Simulation summary

| crystal | symmetry | theory | result | experiment |
|---|---|---|---|---|
| orthorhombic Na2CdBr4 | Cmmm | r2SCAN+rVV10 | density-of-states mass of conduction electrons 0.38 m₀; effective density of states for electrons at room temperature 5.9e+18 cm^-3; energy offset of the second conduction band from the first 2.27 eV; effective mass (holes) 3.0 m₀; density of states effective mass of holes 17 m₀; effective valence band density of states (300 K) 1.7e+21 cm^-3 | - |
| trigonal Ba6N3I2Cl | P-3m1 | r2SCAN+rVV10 | 3p-projected electron count per Cl site in the occupied bands 5.7; mean energy of the filled chlorine 3p states measured from the valence band edge -4.85 eV | - |
| rhombohedral LiNpBr6 | R-3 | r2SCAN+rVV10 | density-of-states mass of conduction electrons 9.6 m₀; effective density of states for electrons at room temperature 7.5e+20 cm^-3; spacing of the two lowest conduction bands in the spin channel of the CBM 0.00 eV; effective mass (holes) 8.9 m₀; density of states effective mass of holes 9.0 m₀; effective valence band density of states (300 K) 6.8e+20 cm^-3 | - |
| triclinic NiIn2Se4 | P1 | r2SCAN+rVV10 | separation of the two highest valence bands in the VBM spin channel 0.32 eV | - |
| angelellite (Fe4O3(AsO4)2) | - | r2SCAN+U | modulus of rigidity 65.8 GPa; Young's modulus E 169 GPa; Poisson ratio 0.29; calculated density 4.77 g cm⁻³; bulk modulus 128 GPa; universal anisotropy index (5G_V/GR + KV/KR − 6) 0.33 | density 4.95 g/cm³ (angelellite, measured specific gravity, natural mineral with some Sb) |
| monoclinic Li3Y2AlS6 | C2/m | r2SCAN | mh* (3° from c*) 0.65 m₀; hole effective mass along b 1.6 m₀; hole mass 3° off the a-axis 2.1 m₀ | - |
| VRu2Rh5 | Fmm2 | r2SCAN | plasma energy 4.57 eV; root-mean-square Fermi velocity 3.14 ×10⁵ m/s; product of resistivity and mean free path 8.48 ×10⁻¹⁶ Ω m²; minimum plasma frequency 3.85 eV; maximum plasma frequency 5.14 eV; ρ × λ (best axis) 7.33 ×10⁻¹⁶ Ω m² | - |
| triclinic C10H12S4 | P-1 | HSE06 | calculated smallest valence-to-conduction band separation at the same k-point 2.94 eV; calculated electronic band gap Eg with SOC included 2.94 eV | - |